Calculated properties

Crystal	Symmetry	Case	Functional	ΔH$_f$ [eV/atom]
K2TbNb5O15	P4/mbm	-	HSE06	-2.81
MnFePt2	P4/mmm	-	r2SCAN	-0.51
NdFeTe$_3$	P$\bar{1}$, No. 2	-	r2SCAN+rVV10	-0.89
MgHfVN$_3$	C2/m, No. 12	-	r2SCAN	-1.50
ScTiSbO6	P21/c	-	r2SCAN+rVV10	-2.88
ScAs$_3$S$_6$	R3, No. 146	-	r2SCAN+rVV10	-0.60
Ni3Pt4	I4/mmm	-	r2SCAN	-0.13
K$_3$CaY$_3$Te$_7$	P3m1, No. 156	-	r2SCAN	-1.67
Ti$_4$Mn$_5$FeSi$_2$	P2/m, No. 10	-	r2SCAN	-0.38
Ni$_2$Rh$_2$O$_5$	P1, No. 1	-	r2SCAN+U	-1.05
KMnGa$_3$	Pm$\bar{3}$m, No. 221	-	r2SCAN	-0.05
Ta$_2$OsSi	I$\bar{4}$, No. 82	spin-unpolarized	r2SCAN	-0.50